r2SCAN predicts that the point defect Cl_Si in pentatitanium trisilicide (P63/mcm) has a relaxation volume in a 192-site supercell of -1.7 Å³, a d_min(defect–Ti) of 2.50 Å and a distance of the Cl defect atom from the centre of its site of 0.13 Å.
ωB97X-D3(BJ) predicts that gaseous Si(NH2)3(OC(O)(CH3)) has a μ_tot of 1.30 D.
ωB97M-V//ωB97X-D3(BJ) predicts that gaseous GaMe2(OAc) (name: (acetato)dimethylgallium) has a C 2p character of the orbital vacated on vertical ionization of 77 %, a Ga 4p character of the orbital vacated on vertical ionization of 10 %, a H 1s character of the orbital vacated on vertical ionization of 6 % and an RMS radius of the vertically ionized orbital of 2.0 Å.
rev-vdW-DF2 gives gaseous Mo2Cl10 in the saturated vapor over solid Mo2Cl10 (crystalline molecular solid, C2/m symmetry, primitive-cell Z = 3) (remark: this method missed its lab check on differences between like compounds; melting and decomposition are ignored; the crystal's vibrations may need more k-points; the crystal's electronic state is unsure; this functional's sublimation energies depend on the pseudopotentials) a mole fraction at the temperature giving a vapor pressure of 1 Torr of 1.9e-05.
HSE06 ΔSCF predicts that a Si atom (bonded to 2 O at 1.63 to 1.64 Å and 2 Si at 2.28 to 2.33 Å; 1.8 Å from the defect's centre; 0.8 Å into the Si from the interface) at a regular Si-Si bond with added H (charge +1; 1.1 Å into the Si from the interface) in a stack of SiO2/Si(001) stack (structure 3) (remark: atoms' shifts narrowly missed their lab check; one small model of the interface; the named bond stays whole, and another breaks; the frozen core made Si's shifts 12% too large in test molecules) has a Si 2p binding energy shift with respect to the average in the interior of defect-free silicon of 2.16 eV.
r2SCAN gives an O atom (bonded to 1 In and 2 Ga; 3.35 Å from the defect) at an O vacancy (charge +2; the missing O was bonded to 2 In and 1 Ga; nearest metals Ga at 1.8 Å, In at 2.5 Å, In at 2.6 Å, In at 2.9 Å and In at 3.4 Å) in amorphous In-Ga oxide (In:Ga = 2:1) (remark: such values missed their lab check; a learned potential made the glass; includes a lasting rearrangement of the glass) a C_Q (e²qQ/h) of ¹⁷O of 5.98 MHz and an EFG asymmetry parameter η of 0.49.
r2SCAN with semicore states predicts that a Ga atom (bonded to 4 O at 1.81 to 1.85 Å) in a-In–Ga–Zn–O with cation ratio In:Ga:Zn = 5:1:3 (melt-quench model no. 1, without defects) (remark: such values missed their lab check; a learned potential made the glass) has a nuclear quadrupole coupling constant C_Q of ⁷¹Ga of -13.9 MHz.
rev-vdW-DF2 gives NH2 adsorbed on Mo(110) (periodic surface cell of 1.12 square nanometres) a ΔEf per adsorbate at 10.7 nm^-2 vs. NH3(g) and H2(g), mean of -0.90 eV, a ΔEf per adsorbate at 12.5 nm^-2 vs. NH3(g) and H2(g), mean of -0.72 eV and a ΔEf per adsorbate at 14.3 nm^-2 vs. NH3(g) and H2(g), mean of -0.54 eV.